Simulation summary

Measurements on unstrained SiC (β (3C), F-43m) find a thermal conductivity of 490 W/(m K) (single crystal, 300 K). Measurements on unstrained SiC (β, F-43m) find a thermal conductivity of 4.9 W/(cm K). At the PET-OMAD-S (machine-learned potential) level, 3C-SiC (F-43m) (-2% uniaxial strain along [001]) shows an average κL at 300 K of 493.2 W m-1 K-1, a κ_lat ⊥ c at 300 K of 502.2 W m-1 K-1, a κL along the c axis at 300 K of 475.1 W m-1 K-1 and a directionally averaged lattice thermal conductivity at 300 K without isotope scattering of 577.8 W m-1 K-1.

At the PET-OMat-S (machine-learned potential) level, LuNi₂Ge₂ (I4/mmm, #139) shows a formation enthalpy of -0.6 eV/atom.

At the optB88-vdW level, NaInS2 (R-3m) (remark: doubtful) shows an electron effective mass m* of 0.41 m_e.

According to GGA-PBEsol, ordered AlP₀.₅As₀.₅ (P4̄m2, #115) ((001) biaxial strain, ε = +1%) has a (001) out-of-plane strain of -1.032 %.

Measurements on KI (Fm-3m) find a band gap of 6.3 eV (direct). According to GW (G0W0@PBE), KI (Pm3̄m, #221) has a calculated bandgap of 5.1 eV.

At the GGA-PBE level, zinc-blende Sn₀.₅Ge₀.₅ ((001) biaxial strain, ε = +1.6%) shows a density of states within about 0.2 eV of the Fermi energy of 0.067 states/eV per atom, an E_strain of 3.484 meV/atom and a mean biaxial stress (tension positive) of 1.147 GPa.

At the r2SCAN+SOC level, zinc-blende GaSb (F4̄3m, #216) (at 1 GPa) shows a cell volume per atom of 28 A^3/atom.

As measured, MgS (F-43m) has a = 5.62 Å (zincblende). As measured, MgS (cubic, Fm-3m) has a density of 2.68 g/cm³ (298 K). At the GGA-PBEsol level, B3 MgS shows a length of lattice vector a of 5.649 angstrom, a volumetric mass density of 2.077 g cm⁻³, a mean distance to the closest neighbouring atom of 2.446 angstrom and an average distance from Mg to its 4 nearest neighbors of 2.446 angstrom.

At the PET-OMAD-S (machine-learned potential) level, ScGaAlN₃ (P3m1, #156) (remark: without LO-TO splitting) shows a highest phonon wavenumber at q = 0 (without LO–TO splitting) of 703 cm^-1.

Experimentally, CdTe (F-43m) has a hole mass of 0.72 m_e. According to mBJ, sphalerite-type CdTe has a harmonic average of the effective mass of holes over crystal directions of 0.302 m_e.

According to GGA-PBEsol, ordered Sc₀.₅In₀.₅N (R3m, #160) ((0001) biaxial strain, ε = -1.6%) has a (0001) out-of-plane strain of 1.274 %.

At the LAK level, Al3AsSb2 (P3m1) (+1.5% uniaxial strain along [0001]) shows a cell volume per atom of 29 A^3/atom.

At the GGA-PBEsol level, cubic AlP ((001) biaxial strain, ε = +2%) shows a G_VRH of 45.59 GPa, an aggregate Young's modulus Y (VRH) of 115.0 GPa, an E_strain of 6.151 meV/atom, a mean biaxial stress (tension positive) of 2.372 GPa and an isotropic Poisson ratio (VRH) of 0.261.

According to LDA, B2 IrAl (Pm-3m) (at 5 GPa) has a Fermi velocity averaged over the Fermi surface of 4.652 10⁵ m/s.

At the revPBE+D3(BJ) level, ordered Ga₀.₅Al₀.₅N (R3m, #160) shows a harmonic average of the effective mass of holes over crystal directions of 0.519 m_e.

Measurements on MgTiO3 (R-3) find a thermal conductivity of 7.53 W/(m K) (commercial dielectric ceramic grade) and a thermal conductivity of 6.7 W/(m K) (ceramic, 298 K, 1.7% porosity). At the PET-OMat-S (machine-learned potential) level, geikielite (MgTiO₃) shows an average κL at 300 K of 8.909 W m-1 K-1, a κ_lat ⊥ c at 300 K of 9.119 W m-1 K-1, a κL along the c axis at 300 K of 8.488 W m-1 K-1 and a directionally averaged lattice thermal conductivity at 300 K without isotope scattering of 8.990 W m-1 K-1.